DFT results

Calculations on hexagonal CuCN in P6mm, No. 183 with RPA@r2SCAN yield a formation energy from the elements of 0.35 eV/atom. As measured, CuCN (monoclinic) has a formation enthalpy of 98 kJ/mol.
Calculations on tetragonal Ba₂ScAgO₄ in P4/mmm, No. 123 with PBEsol yield a calculated energy gap of 1.97 eV.
With PBEsol, we obtain for MgPt6Cu in Fm-3m (remark: without LO-TO splitting) a highest-frequency Γ mode without LO–TO splitting of 298 1/cm.
Calculations on rhombohedral CaNbO₃ in R3c, No. 161 with HSE12 yield a calculated energy gap of 0.00 eV.
Calculations on Pb5S2Se2Te in R3m (-2% uniaxial strain along [0001]) with HSE06 yield a calculated energy gap of 0.72 eV.
Calculations on orthorhombic GaAl₂P₃ in Immm, No. 71 with HSE03 (remark: without LO-TO splitting) yield a highest-frequency Γ mode without LO–TO splitting of 298 1/cm.
Calculations on orthorhombic SnPbSeTe in Pmn2₁, No. 31 with LDA yield a mean atomic volume of 28.9 Å^3/atom.
With MACE-MPA-0+D3(BJ) (machine-learned potential), we obtain for CuAgN2C2O2 in C2/m (remark: doubtful: it relaxed to a cell whose proportions differ from the given one's by over 8%) an ω_max(Γ) of the simulation cell of 2084 1/cm and an enthalpy of mixing ΔH_mix from the Cmcm end members AgNCO and CuNCO of -2.017 meV/atom.